Calculated properties

When interstitial H near the interface of amorphous HfO2 on amorphous InGaZnO4 (5.8 Å into the amorphous InGaZnO4 from interface 1, bonded to 1 O at charge +1, bonded to 1 Ga + 1 In + 1 Zn at charge -1) is calculated with HISS (remark: one site in one model; shallow levels aren't counted), the stable charge across the gap of amorphous InGaZnO4 is 1 e. We ran TASK on interstitial H near the interface of amorphous Al2O3 on amorphous InGaZnO4 (1.7 Å into the amorphous InGaZnO4 from interface 1, bonded to 1 O at charge +1, bonded to 1 Ga + 1 In at charge -1) (remark: one site in one model; shallow levels aren't counted) and found that its stable charge across the gap of amorphous InGaZnO4 is 1 e. When V_O near the a-SiO₂/a-InGaZnO₄ interface (z = 5.6 Å into a-SiO₂ (z = 0 at interface 1), bonding neighbors: 2 Si) is calculated with HSE06 hybrid DFT (remark: one site in one model; shallow levels aren't counted), the stable charge across the gap of amorphous InGaZnO4 is 2 e.